DFT results

| compound | symmetry | case | method | remark | result |
|---|---|---|---|---|---|
| BiInSe3 | R3m, no. 160 | pressure: 3 GPa | r2SCAN+D3(BJ) | - | lattice parameter a 3.991 angstrom; lattice parameter c 27.55 angstrom; crystallographic density D_x 7.348 g/cm3; mean nearest-neighbour distance 2.756 angstrom; average In-site bond length (6 nearest neighbors) 2.766 angstrom |
| Zn3GaAlO6 | R3m, no. 160 | - | PBEsol | - | Debye temperature from elastic constants 459.9 K |
| Hf2RhZn | Fm-3m, no. 225 | - | PET-OMAD-S (machine-learned potential) | - | bulk modulus 148 GPa |
| Ta2WTi2 | I4mm, no. 107 | - | PBEsol | - | bulk resistivity × MFP, c direction 9.419 10⁻¹⁶ Ω m² |
| NaAgF2 | P21/m, no. 11 | +1% uniaxial strain parallel to [100] | r2SCAN | without LO-TO splitting | highest phonon wavenumber at q = 0 (without LO–TO splitting) 311 cm^-1 |
| Rh4NiRuAl6 | I4/mmm, no. 139 | - | r2SCAN | - | minimum optical phonon frequency ω_min at the Γ point (imaginary modes negative) 122.6 cm^-1 |
| ZnHfN2 | R-3m, no. 166 | - | PET-OMat-S (machine-learned potential) | - | volume per atom 14.0 Å³/atom |
| RbAu3S2 | P-3m1, no. 164 | - | HSE06 | - | computed smallest direct gap 3.254 eV |
| LaYSc2Au4Ga4 | C2/m | - | PBEsol | - | ΔE_f -0.82 eV atom⁻¹ |
| Pt2NiCuAl2 | R3m, no. 160 | - | r2SCAN+rVV10 | - | mean density of states in a window of roughly ±0.2 eV centred on E_F 0.465 states/eV per atom |
| TiRh4Zn2Mg | P4/mmm | - | r2SCAN | - | crystallographic density D_x 9.206 g/cm3; mean nearest-neighbour distance 2.613 angstrom; lattice parameter a 4.272 angstrom; lattice parameter c 6.074 angstrom; average Mg-site bond length (8 nearest neighbors) 2.637 angstrom |
| In2AlN3 | P3m1, no. 156 | -3% isotropic strain within the (0001) plane | HSE06 | - | computed band gap 1.29 eV |